When a surface Ti atom (bonded to H and 8 Si, and to As of the adsorbate; level with the adsorbate-free surface's top heavy atom) beside reacted AsH3 (split into AsH2 (on Si and Ti) and H (on Si and Ti)) on clean C54-TiSi$_2$(001) (adsorbed at a surface density of 0.64 × 10¹⁴ per cm²) is calculated with PBEsol ΔSCF on r2SCAN+rVV10 geometries (remark: its lab check passed, but had no case like this; the thin slab distorts; the surface is metastable, as it has a lower form; other products may be lower), the Ti 2p3/2 relative binding energy (substrate line set to zero) is 0.53 eV.

We ran PBEsol ΔSCF on r2SCAN+rVV10 geometries on a surface Ti atom (bonded to 5 N, and to O of the adsorbate; 0.1 Å below the adsorbate-free surface's top heavy atom; one of 4 alike) beside intact adsorbed Hf(OMe)4 on clean TiN(100) (adsorbed at a surface density of 0.86 × 10¹⁴ per cm²) (remark: its lab check passed, but had no case like this) and found that its Ti 2p3/2 relative binding energy (substrate line set to zero) is 0.06 eV.